Computed values

According to HSE06@PBE, a two-dimensional crystal of GaTeCl [Pnnm] (2L) has an electron affinity of 3.92 eV.
At the PBEsol level, the (100) surface of SnSiO4 [Pmn21] (7.4 Å film) shows an electron affinity of 5.91 eV.
At the PBEsol level, a two-dimensional crystal of GeSi3H (bromine replacing the outermost hydrogen) shows an electron affinity of 4.86 eV.
According to PBEsol, the beta-Si3N4 (0001) surface [P63/m] (4.4 Å slab) has an electron affinity of 4.63 eV. Experiment gives Si3N4 (amorphous) an electron affinity of 2.1 eV.